{"formula": "amorphous ternary oxide containing gallium and zinc in a mole ratio of 1 to 5", "case": "Ga atom (bonded to 4 O; 3.16 Å from the defect) at an O vacancy holding one H (charge +1; as H on metal; the missing O was bonded to 1 Ga and 2 Zn; nearest metals Ga at 1.7 Å, Zn at 1.9 Å, Zn at 2.1 Å, Ga at 3.2 Å and Zn at 3.2 Å)", "xc": "r²SCAN", "remark": "not checked against measurements; a learned potential made the glass; without the cell's charged background, about 0.2 eV higher per unit of positive charge; with the core hole its sign may differ", "Ga 1s binding energy shift without final-state effects, relative to the Ga average in the defect-free film [eV]": 0.33, "initial-state Ga 1s core-level shift (CLS) from the same atom's binding energy in the pristine structure [eV]": 0.24}
{"formula": "non-crystalline In–Ga–Zn oxide with [In]:[Ga]:[Zn] = 2:1:3", "case": "Ga atom (bonded to 4 O; to 5 O without the defect; 2.15 Å from the defect) at an O vacancy (charge 0; the missing O was bonded to 2 In, 1 Ga and 1 Zn; nearest metals In at 1.7 Å, Zn at 1.9 Å, Ga at 2.1 Å, In at 2.7 Å and Zn at 3.7 Å)", "xc": "r²SCAN", "remark": "not checked against measurements; a learned potential made the glass; with the core hole its sign may differ", "Ga 1s binding energy shift without final-state effects, relative to the Ga average in the defect-free film [eV]": 0.50, "initial-state Ga 1s core-level shift (CLS) from the same atom's binding energy in the pristine structure [eV]": 0.39}